Computed values

[r²SCAN+rVV10] MgCp2 adsorbed on bare θ-TaN(0001), ending in Ta, coverage 1.12 per nm², intact (remark: partly dissociated, with a bond stretched by over 18%; the surface is metastable, as it has a lower form; at best metastable, as a reacted form is lower in r2SCAN+rVV10): net QTAIM charge of the adsorbate = -2.22 e, ΔΦ = -2.00 eV
[r²SCAN ΔSCF] amorphous In-Zn oxide (In:Zn = 1:3), O atom (neighbours Zn at 1.84 Å (which has 4 O), Zn at 1.84 Å (4 O), In at 2.11 Å (4 O); H at 2.26 Å; 2.26 Å from the defect) at an O vacancy with one H 4.1 Å away (charge -1; as H on metal; the missing O was bonded to 1 In and 3 Zn; the metals nearest to the vacant site are In at 1.4 Å, Zn at 1.8 Å, Zn at 2.1 Å, Zn at 2.7 Å and Zn at 3.3 Å) (remark: not checked against measurements; a learned potential made the glass; it may ionize in a larger cell; metals trap two of the electrons, and in HSE06 such forms are almost never as stable as charge +1; without the cell's charged background, about 0.2 eV higher per unit of positive charge): O 1s chemical shift in binding energy, referenced to the average of all O sites in the defect-free film = -1.17 eV
[r²SCAN ΔSCF on r²SCAN+rVV10 geometries] bare wurtzite ZnO(10-10), O atom (in CH3O; bonded to C, and to 2 Zn of the surface) of the adsorbed product of the step MeOH → OMe* + H* (MeOH dissociates at a bond to H), coverage 0.75 per nm² (remark: the product may have lower forms): O 1s core ionization energy (relative to the vacuum level of the surface with no adsorbate, calibrated using one experimental peak) = 536.03 eV, ΔEB(O 1s) relative to the substrate line = 0.56 eV, initial-state part of BE(O 1s) − BE(substrate O 1s) = -0.38 eV, relaxation contribution to the O 1s chemical shift with respect to the substrate peak = 0.94 eV
[r²SCAN ΔSCF] a-In-Ga-O (cation ratio In:Ga = 1:5), O atom (neighbours Ga at 1.89 Å (which has 5 O), Ga at 1.91 Å (4 O), In at 2.20 Å (5 O); 2.2 Å from the defect) at an O vacancy holding one H (charge +1; as H on metal; the missing O was bonded to 3 Ga; nearest metals Ga at 1.9 Å, Ga at 2.1 Å, Ga at 2.4 Å, Ga at 3.4 Å and Ga at 3.6 Å) (remark: not checked against measurements; a learned potential made the glass; includes a lasting rearrangement of the glass; without the cell's charged background, about 0.2 eV higher per unit of positive charge): O 1s chemical shift in binding energy, referenced to the average of all O sites in the defect-free film = 0.19 eV
[DFT-r2SCAN] a-In-Ga-O (cation ratio In:Ga = 2:1), O atom (bonded to 2 In and 2 Ga at 1.95 to 2.37 Å), defect-free quenched configuration #4 (remark: such values missed their lab check; a learned potential made the glass): ¹⁷O NMR quadrupolar coupling parameter C_Q = -2.24 MHz, quadrupolar asymmetry = 0.36
[DFT-r2SCAN] elemental silicon [Fd-3m], Si-site S at a perfect (undissociated) screw dislocation, Burgers vector 1/2⟨110⟩, line along ⟨110⟩, core structure: glide set, reconstructed with a double period, one defect per 15.4 Å of line (remark: not checked against measurements): +1/0 charge-state transition energy at the dislocation core, referenced to the bulk valence band edge = 0.25 eV, charge transition level ε(+2/+1) in the bulk, relative to the VBM = 0.23 eV, charge transition level ε(+1/0) in the bulk, relative to the VBM = 0.58 eV
[RPBE//rev-vdW-DF2] the reaction Rh(MeCp)(chd)* → Rh(cyclo[C(CH2)CHCHCHCH])(chd)* + H* on Rh(100), chd: 1,3-cyclohexadiene (remark: an adsorbed state has a lower form, perhaps behind a barrier; the reactant is unbound in this method, so this means little): activation energy (Ea) relative to the adsorbed reactant state = 0.43 eV
[RPBE//r²SCAN+rVV10] Si0.5Ge0.5 (100) with each dimer carrying OH on its Si atom and H on its Ge atom, alternating from one side of the row to the other, reaction O-H* + AlMe3 → O-AlMe2* + CH4 (first ligand exchange), slab model with a 1.22 nm² lateral cell (remark: not checked against measurements; one random arrangement of the alloy): precursor-state adsorption energy before reaction (negative = bound) = -0.20 eV, reaction energy from separated reactants to separated products = -1.48 eV, product-complex energy relative to the separated reactants (products adsorbed, not yet desorbed) = -1.41 eV, desorption energy of the volatile product = -0.07 eV
[PBE0-D3(BJ)//ωB97X-D3(BJ)] gas-phase reaction Ga(C2H5)(OH)2 + H2O → Ga(OH)3 + C2H6: ΔHr(T = 298 K) = -57.8 kJ/mol
[rev-vdW-DF2//r²SCAN+rVV10] otherwise clean Ge(001)-2×1, reaction BCl2* → BCl* + Cl* (decomposition of an adsorbed fragment; the group's Cl moves to a surface Ge atom that is three or more bonds from its site, and its B atom bonds to a surface Ge atom that is bonded to its site) at neighbouring atoms of two dimers in one row (Ge-BCl2 and Ge-Cl), 2.56 nm² cell (remark: r2SCAN+rVV10 missed its lab check on barriers): activation energy Ea = 0.90 eV
[r²SCAN ΔSCF] amorphous In-Ga oxide (In:Ga = 1:2), Ga atom (with a share of the trapped electrons; neighbours O at 1.89, 1.95 and 2.01 Å; nearest metal In at 2.78 Å; 1.53 Å from the defect) at an O vacancy (charge 0; the missing O was bonded to 3 Ga; nearest metals Ga at 1.5 Å, In at 2.2 Å, Ga at 2.8 Å, Ga at 2.9 Å and Ga at 3.4 Å) (remark: not checked against measurements; a learned potential made the glass): Ga 2p chemical shift in binding energy, referenced to the average of all Ga sites in the defect-free film = -0.66 eV
[r²SCAN on HSE06 geometries] gallium(III) nitride, complex formed by Fe incorporated on the Ga sublattice and Ge incorporated on the Ga sublattice, q = +1, S = 5/2, approximate Cs symmetry: total spin population on the Fe atoms = 4.00 electrons, total spin population on the Ga atoms = 0.12 electrons, total spin population on the Ge atoms = 0.01 electrons, total spin population on the N atoms = 0.88 electrons
[CCSD(T)//ωB97X-D3(BJ)] gas-phase dissociative electron attachment e⁻ + YCl2(NEt2) → YCl(NEt2) + Cl⁻ (remark: not checked against measurements): 0 K thermochemical threshold energy = 1.86 eV
[RPBE on r²SCAN geometries] RuAl [Pm-3m], Cd migration by the vacancy mechanism, on Ru's site, paired with a vacancy of Ru (remark: not checked against measurements): Eb(solute–vacancy), with Eb > 0 for attraction = 0.23 eV
[PBEsol on rescaled r²SCAN geometries] nickel monoaluminide [Pm-3m], Ru_Ni–O_Ni pair (with O off-center), CsCl-type structure, 108-site supercell, pair separation 3.25 Å, lattice-site separation 2.86 Å, 2 shared host neighbors, O coordinated by 4 Al and 1 Ni (remark: not checked against measurements; may include binding to the vacancy beside O): binding energy Eb (positive values indicate an attractive interaction) = -0.060 eV
[RPBE] substitutional Ru–V_Al pair diffusion along the Σ3 (112)[1-10] symmetric tilt grain boundary in CsCl-type IrAl (remark: not checked against measurements; the defect's lowest form includes an antisite, and might come apart; a path might leave an antisite behind; not relaxed in its magnetic state; may depend on the cell's width): [11-1] migration barrier = 3.21 eV, excess migration barrier over bulk for the easiest direction = -1.06 eV, migration barrier in the easiest direction minus the bulk's, plus the segregation energy = -1.56 eV
[PBEsol ΔSCF on r²SCAN+rVV10 geometries] hydroxylated monoclinic HfO2(001) surface (7.6 bridging OH/nm²), surface Hf atom (bonded to 6 O, and to N of the adsorbate; 1.2 Å below the adsorbate-free surface's top heavy atom) beside intact adsorbed NF3, surface coverage 0.95 nm⁻² (remark: its lab check passed, but had no case like this; at best metastable, as a reacted form is lower; less sure for a transition metal in a compound): ΔEB(Hf 4f7/2) relative to the substrate line = 0.04 eV
[RPBE//r²SCAN+rVV10] amorphous Si3N4 with 4.3 NH2 and 4.3 NH per nm², etch step (*N)3Si(NH2) + HCl(g) → (*N)3SiCl + NH3(g) (HCl replacing NH2), at the Si that starts bonded to N at 1.73, N at 1.73, N at 1.79 and N at 1.79 Å, whose 1.73 Å bond breaks, 1.16 nm² cell (remark: r2SCAN+rVV10 missed its lab check on barriers; a higher saddle may lie on the way; its edge-sharing tetrahedra may be unusually reactive; one patch of a glass that a learned potential made; one site of one small amorphous model; the saddle covers only a later part of the step; the saddle covers only part of the step; the surface is metastable, as it has a lower form): reverse barrier from the adsorbed products = 1.06 eV
[r²SCAN+rVV10] LaAlO3 (amorphous), from 5 simulation cells, each containing 105 atoms (remark: a learned potential made the glass): density = 4.96 g/cm³
[transition-state theory with Eckart tunneling on PW6B95-D3(BJ)//ωB97X-D3(BJ)] the gas-phase protolysis ReF6 + HCOOH → Re(HCOO)F5 + HF (remark: the same calculation in ωB97M-V missed its lab check on rates; strong spin-orbit coupling is left out): base-10 logarithm of the limiting high-pressure rate constant k∞ in cm³ molecule⁻¹ s⁻¹ at 100 °C = -21.3, base-10 logarithm of the limiting high-pressure rate constant k∞ in cm³ molecule⁻¹ s⁻¹ at 200 °C = -19.9, base-10 logarithm of the limiting high-pressure rate constant k∞ in cm³ molecule⁻¹ s⁻¹ at 300 °C = -19.0, base-10 logarithm of the limiting high-pressure rate constant k∞ in cm³ molecule⁻¹ s⁻¹ at 400 °C = -18.4
[ωB97M-V/SMD//B3LYP-D4] the aqueous cleavage of the Si-N bond of Si(NHSiH3)(NH2)2-NH2 (a cluster model of silicon nitride) by H2F3⁻, 3 further explicit waters, etchant at 1 mol/L, associative path (remark: this method missed its lab check; the change with temperature is unreliable; ωB97M-V's Si-N barriers are far below those from measured etch rates): Δ‡G at 80 °C (greatest increase from the reactants or any preceding local minimum) = 21.4 kJ/mol, log10(k_Eyring/s⁻¹) per bond at 80 °C with 1 mol/L etchant = 9.7
[DFT-HSE06] α-Al2O3 [R-3c], Y on Al's site next to Zn on Al's site, charge +2, spin 3/2, about C1 symmetry, nucleus: Y with 8 O at 2.07 to 3.02 Å, part of the defect, 3.04 Å from the atom with the most spin (remark: the ground state is unsure): atomic spin population (Voronoi partitioning) = 0.012 electrons, net s-electron spin within the atom's projector augmented-wave sphere = 0.002 electrons, integrated p spin density inside the atomic PAW sphere = 0.019 electrons, integrated d spin density inside the atomic PAW sphere = 0.013 electrons, f-orbital spin population in the atom's PAW sphere = 0.004 electrons
[HSE06 on r²SCAN+rVV10 geometries] antipolar o-ZrO2 (Pbca), 0% biaxial strain relative to the polar phase's (011) plane, lowest-energy orientation for this phase (remark: not checked against measurements): calculated band-gap energy = 5.48 eV
[HSE06 + one-dimensional multiphonon theory] InGaZnO4 [P2/m], Si on Ga's site next to a vacancy of In, with its cations ordered, on the In site with 6 O neighbours at a mean 2.19 Å, net spin 2 μB at charge +2 and 1 μB at charge +1 (remark: the same atoms are lower as another defect; from an extrapolated curve; other routes probably dominate; such values missed their lab check badly, and real capture can be far faster): σn(T = 300 K) for direct multiphonon capture of an electron at a defect of charge +2 = 1e-18 cm², σn(T = 150 K) for direct multiphonon capture of an electron at a defect of charge +2 = 1e-19 cm², σn(T = 450 K) for direct multiphonon capture of an electron at a defect of charge +2 = 6e-18 cm², direct multiphonon electron capture coefficient at room temperature for the defect in charge state +2 = 2.4e-11 cm³/s, apparent activation energy for thermally activated electron capture, from σn(T) near 300 K, capture at charge +2 = 0.11 eV
[RPBE//r²SCAN+rVV10] a-SiO2 with 4.1 OH/nm², etch step (*O)Si(OH)3 + H2O(g) + H2O(g) → *OH + H2O(g) + Si(OH)4(g) (H2O breaking the last Si-O back bond, with a second H2O as the proton's relay; once the site has reacted with 1 H2O), Si site with initial Si–O bond lengths of 1.61, 1.62, 1.63 and 1.64 Å, cell area 1.45 nm² (remark: r2SCAN+rVV10 missed its lab check on barriers; a higher saddle may lie on the way; one patch of a glass that a learned potential made; one site of one small amorphous model; the surface is metastable, as it has a lower form): activation energy from the adsorbed state = 2.13 eV, energy of the TS referenced to the separated reactants = 1.76 eV, reverse barrier from the adsorbed products = 1.98 eV, overall barrier including desorption (largest rise from any state to a later one) = 2.13 eV
[r²SCAN+rVV10 on rev-vdW-DF2 geometries] clean palladium (111) surface, ordered monolayer of the phosphonic acid C4H11O3P (R-PO(OH)2 → RPO3H* + ½ H2, R = butyl) (remark: not checked against measurements; r2SCAN+rVV10's magnetism here may be an artefact; a small difference, which magnifies errors): grafting energy per additional molecule between grafting densities of 3.81 and 4.36 nm⁻² (negative = favourable) = -0.8 eV, grafting energy per additional molecule between grafting densities of 4.36 and 5.09 nm⁻² (negative = favourable) = -1.0 eV
[r²SCAN with a full core hole] amorphous Ga-Zn oxide (Ga:Zn = 1:2), O atom (neighbours Ga at 1.78 Å (which has 4 O), Ga at 1.80 Å (4 O), Zn at 2.44 Å (5 O)), defect-free, quenched sample 7, rearranged to a lower form, 1 eV broadening, energy scale calibrated to ZnO's measured peak (remark: such values missed their lab check; a learned potential made the glass): O K-edge absorption onset at a cross section of 0.25 Mb = 531.70 eV, spectral centroid Ec of the oxygen K-edge absorption in the range 528 to 548 eV = 538.55 eV, position of the 1st of 3 absorption peaks at the O K edge = 533.9 eV, O K-edge photoabsorption peak location (no. 2 of 3) = 536.6 eV, energy position of peak 3 of 3 in the O K-edge absorption spectrum = 540.9 eV
[ωB97M-V/SMD//B3LYP-D4] transition state in the aqueous oxidation of the Ge-Ge bond of GeH2(GeH3)-GeH3 (a cluster model of germanium) by H2O2 with HF, 3 further explicit waters, etchant at 1 mol/L, its parts already together, one-step oxidation; at this point: 2 Ge-O bonds form, Ge-Ge breaks, O-O breaks and 2 H transfers (remark: probably too high, as this functional overestimates saddles with a long O-O bond): Wiberg bond index of the Ge–Ge bond to the leaving group = 0.71, central Ge atomic charge (IAO) = 0.25 e, leaving Ge atom charge (IAO) = 0.38 e, Wiberg bond index of the forming Ge–O bond = 0.24
[B3LYP-D4/C-PCM with no outer waters] [Y(C2HO4)(H2O)6]2+ (solvent: water), square antiprismatic, singlet, ligand bound by 2 carboxyl O, protonated at carboxyl O; ligand, in any protonation state: oxalate: bond distance d(O–H) for the H with the most positive atomic charge = 0.982 angstrom, ZPE = 478.0 kJ/mol, coordination number of Y = 8
[PBE0-D3(BJ)//ωB97X-D3(BJ)] gas-phase ligand-exchange reaction Pt(CH2CHCH2)2 + Ga(CH3)3 → Pt(CH2CHCH2)(CH3) + Ga(CH2CHCH2)(CH3)2 (remark: not checked against measurements; the saddle lies below the separated products; a lower saddle may exist): enthalpy of activation at 298 K (singlet pathway, from separated reactants) = 37.2 kJ/mol
[DFT-HSE06] C [Fd-3m], Ga on C's site, charge +1, spin 1, about C3v symmetry, nucleus: C with 3 C at 1.49 to 1.51 Å and 1 Ga at 1.82 Å, with the most spin, mean of 3 alike (remark: probably depends on the cell's size): smallest-magnitude principal component of the carbon-13 HFC tensor = -0.07 MHz, intermediate-magnitude principal value of the ¹³C hyperfine tensor = -1.75 MHz, principal ¹³C hyperfine coupling constant of largest magnitude = 43.9 MHz, core-polarization contribution to the ¹³C isotropic hyperfine coupling constant = -18.2 MHz
[PBEsol ΔSCF on r²SCAN+rVV10 geometries] bare Ru(0001) surface, C atom (bonded to 3 H and C, and to Ru of the surface) of intact adsorbed W(NtBu)2(NMe2)2, surface coverage 0.63 nm⁻² (remark: not checked against measurements; partly dissociated, with a bond stretched by over 18%; at best metastable, as a reacted form is lower): core-level C 1s binding-energy shift (relative to C bonded to 3 H and C in gaseous W(NtBu)2(NMe2)2, after adding the adsorbate-free surface's work function) = -0.40 eV